When VRhB3 (#63) is calculated with DFT-r2SCAN, the average volume of vanadium atoms by Bader partitioning is 8.2 Å^3, the average volume of rhodium atoms by Bader partitioning is 12.8 Å^3 and the average volume of boron atoms by Bader partitioning is 7.3 Å^3.
When RbK3Np2Se6 (#12) is calculated with r²SCAN+rVV10, the average volume of rubidium atoms by Bader partitioning is 26.7 Å^3, the average volume of potassium atoms by Bader partitioning is 22.6 Å^3, the average volume of neptunium atoms by Bader partitioning is 21.0 Å^3 and the average volume of selenium atoms by Bader partitioning is 40.1 Å^3.
We ran r²SCAN+U on Li3MnSbO6 (#5) and found that its average volume of lithium atoms by Bader partitioning is 3.1 Å^3, its average volume of manganese atoms by Bader partitioning is 6.6 Å^3, its average volume of antimony atoms by Bader partitioning is 8.9 Å^3 and its average volume of oxygen atoms by Bader partitioning is 14.2 Å^3.
When CuCoZrS4 (Imma) is calculated with DFT-r2SCAN, the average volume of copper atoms by Bader partitioning is 13.8 Å^3, the average volume of cobalt atoms by Bader partitioning is 9.8 Å^3, the average volume of zirconium atoms by Bader partitioning is 12.1 Å^3 and the average volume of sulfur atoms by Bader partitioning is 22.3 Å^3.
When Ti2AlSi3 (Amm2) is calculated with DFT-r2SCAN, the average volume of titanium atoms by Bader partitioning is 10.2 Å^3, the average volume of aluminum atoms by Bader partitioning is 9.3 Å^3 and the average volume of silicon atoms by Bader partitioning is 19.1 Å^3.
When NaSrScF6 (#163) is calculated with DFT-r2SCAN, the average volume of sodium atoms by Bader partitioning is 7.9 Å^3, the average volume of strontium atoms by Bader partitioning is 17.9 Å^3, the average volume of scandium atoms by Bader partitioning is 8.1 Å^3 and the average volume of fluorine atoms by Bader partitioning is 17.4 Å^3.
When Sr2PdGaN (P21/m) is calculated with DFT-r2SCAN, the average volume of strontium atoms by Bader partitioning is 20.0 Å^3, the average volume of palladium atoms by Bader partitioning is 35.9 Å^3, the average volume of gallium atoms by Bader partitioning is 19.5 Å^3 and the average volume of nitrogen atoms by Bader partitioning is 19.4 Å^3.
When ordered Sr1.5Ca3.5Au2 (#12) is calculated with DFT-r2SCAN, the average volume of strontium atoms by Bader partitioning is 25.2 Å^3, the average volume of calcium atoms by Bader partitioning is 21.8 Å^3 and the average volume of gold atoms by Bader partitioning is 58.3 Å^3.
We ran r²SCAN+U+rVV10 on Mg5FeCl12 (C2/m) and found that its average volume of magnesium atoms by Bader partitioning is 5.4 Å^3, its average volume of iron atoms by Bader partitioning is 10.8 Å^3 and its average volume of chlorine atoms by Bader partitioning is 29.8 Å^3.
We ran r²SCAN+U on Ba2Fe(BO3)2 (P-1) and found that its average volume of barium atoms by Bader partitioning is 21.9 Å^3, its average volume of iron atoms by Bader partitioning is 9.8 Å^3, its average volume of boron atoms by Bader partitioning is 1.6 Å^3 and its average volume of oxygen atoms by Bader partitioning is 14.0 Å^3.
We ran r²SCAN+rVV10 on C2H6N10 (P-1) and found that its average volume of carbon atoms by Bader partitioning is 6.2 Å^3, its average volume of hydrogen atoms by Bader partitioning is 3.4 Å^3 and its average volume of nitrogen atoms by Bader partitioning is 13.3 Å^3.
When RaSrHfSnO6 (#216) is calculated with DFT-r2SCAN, the average volume of radium atoms by Bader partitioning is 23.6 Å^3, the average volume of strontium atoms by Bader partitioning is 17.5 Å^3, the average volume of hafnium atoms by Bader partitioning is 9.7 Å^3, the average volume of tin atoms by Bader partitioning is 9.6 Å^3 and the average volume of oxygen atoms by Bader partitioning is 13.7 Å^3.
We ran DFT-r2SCAN on Mg2ZnAl3 (#166) and found that its average volume of magnesium atoms by Bader partitioning is 7.0 Å^3, its average volume of zinc atoms by Bader partitioning is 24.3 Å^3 and its average volume of aluminum atoms by Bader partitioning is 23.0 Å^3.
We ran DFT-r2SCAN on Ca2Rh5Ge4 (#69) and found that its average volume of calcium atoms by Bader partitioning is 14.2 Å^3, its average volume of rhodium atoms by Bader partitioning is 20.7 Å^3 and its average volume of germanium atoms by Bader partitioning is 16.8 Å^3.
When YRhBC (#129) is calculated with DFT-r2SCAN, the average volume of yttrium atoms by Bader partitioning is 13.6 Å^3, the average volume of rhodium atoms by Bader partitioning is 16.2 Å^3, the average volume of boron atoms by Bader partitioning is 5.7 Å^3 and the average volume of carbon atoms by Bader partitioning is 17.4 Å^3.
We ran r²SCAN+rVV10 on CaScBi (#139) and found that its average volume of calcium atoms by Bader partitioning is 15.9 Å^3, its average volume of scandium atoms by Bader partitioning is 19.6 Å^3 and its average volume of bismuth atoms by Bader partitioning is 50.2 Å^3.